First-principles data

| Crystal | Space group | Functional | Result |
|---|---|---|---|
| LiFeP | P4/nmm | r2SCAN, with independent particles | film's extinction coefficient k at 193 nm 1.61; film's refractive index n at 193 nm 1.83; thickness for an optical density of 3 at 193 nm 66 nm |
| K2Si2S5 | C2/c | r2SCAN+rVV10 with the gap of HSE06, with independent particles | film's extinction coefficient k at 193 nm 1.00; film's refractive index n at 193 nm 2.46 |
| Pd₄Ni₅ | I4/mmm | r2SCAN, with independent particles | film's extinction coefficient k at 193 nm 1.71; film's refractive index n at 193 nm 1.02; thickness for an optical density of 3 at 193 nm 66 nm |
| MnSmSi | P4/nmm | r2SCAN, with independent particles | film's extinction coefficient k at 193 nm 1.95; film's refractive index n at 193 nm 1.58; thickness for an optical density of 3 at 193 nm 56 nm |
| Nb5Se8 | C2/m | r2SCAN+rVV10, with independent particles | film's extinction coefficient k at 193 nm 2.07; film's refractive index n at 193 nm 1.80 |
| Ir₃NiNp₂ | R-3m | r2SCAN, with independent particles | film's extinction coefficient k at 193 nm 2.21; film's refractive index n at 193 nm 1.44; thickness for an optical density of 3 at 193 nm 49 nm |
| PdAsSe | P2₁3 | r2SCAN+rVV10, with independent particles | film's extinction coefficient k at 193 nm 1.58; film's refractive index n at 193 nm 1.41; thickness for an optical density of 3 at 193 nm 70 nm |
| LiLa2OsO6 | P21/c | r2SCAN with the gap of HSE06, with independent particles | film's extinction coefficient k at 193 nm 0.26; film's refractive index n at 193 nm 2.17 |
| Sc₂GeS | I4₁/amd | r2SCAN, with independent particles | film's extinction coefficient k at 193 nm 1.61; film's refractive index n at 193 nm 1.81 |
| CuPdO2 | Pmna | r2SCAN with the gap of HSE06, with independent particles | film's extinction coefficient k at 193 nm 0.99; film's refractive index n at 193 nm 1.73; thickness for an optical density of 3 at 193 nm 107 nm |
| GaGeO₃ | P-31m | r2SCAN with the gap of HSE06, with independent particles | film's extinction coefficient k at 193 nm 0.44; film's refractive index n at 193 nm 2.16 |
| CoFe₅ | Cmmm | r2SCAN, with independent particles | film's extinction coefficient k at 193 nm 1.63; film's refractive index n at 193 nm 0.83; thickness for an optical density of 3 at 193 nm 70 nm |
| Ta₂Cu₃O₈ | P-1 | r2SCAN with the gap of HSE06, with independent particles | film's extinction coefficient k at 193 nm 0.52; film's refractive index n at 193 nm 2.60 |
| Sn₂Mg₂Ba | P4/nmm | r2SCAN, with independent particles | film's extinction coefficient k at 193 nm 1.89; film's refractive index n at 193 nm 0.60 |
| Zn₂RhBa₃ | Cmcm | r2SCAN, with independent particles | film's extinction coefficient k at 193 nm 1.19; film's refractive index n at 193 nm 0.97 |
| ReNiBa₂O₆ | Fm-3m | r2SCAN, with independent particles | film's extinction coefficient k at 193 nm 0.57; film's refractive index n at 193 nm 1.98; thickness for an optical density of 3 at 193 nm 185 nm |
| SrBa₄O₅ | R-3m | r2SCAN with the gap of HSE06, with independent particles | film's extinction coefficient k at 193 nm 0.39; film's refractive index n at 193 nm 2.25 |
| chalcopyrite copper aluminum ditelluride | - | r2SCAN with the gap of HSE06, with independent particles | film's extinction coefficient k at 193 nm 2.60; film's refractive index n at 193 nm 2.12 |
| Sc₃N₂S | P-3m1 | r2SCAN+rVV10, with independent particles | film's extinction coefficient k at 193 nm 1.63; film's refractive index n at 193 nm 2.33 |
| Zr₃ScO | Pm-3m | r2SCAN, with independent particles | film's extinction coefficient k at 193 nm 1.68; film's refractive index n at 193 nm 0.97; thickness for an optical density of 3 at 193 nm 67 nm |
| CuS₂ (copper disulfide) | Pa-3 | r2SCAN, with independent particles | film's extinction coefficient k at 193 nm 1.26; film's refractive index n at 193 nm 2.61 |
| Ni₂CaGe₂ | I4/mmm | r2SCAN, with independent particles | film's extinction coefficient k at 193 nm 1.77; film's refractive index n at 193 nm 1.73; thickness for an optical density of 3 at 193 nm 61 nm |
| Y₂CF₂ | P-3m1 | r2SCAN with the gap of HSE06, with independent particles | film's extinction coefficient k at 193 nm 0.82; film's refractive index n at 193 nm 2.30 |
| SrGa₂O₇B₂ | R-3c | r2SCAN with the gap of HSE06, with independent particles | film's extinction coefficient k at 193 nm 0.06; film's refractive index n at 193 nm 1.79 |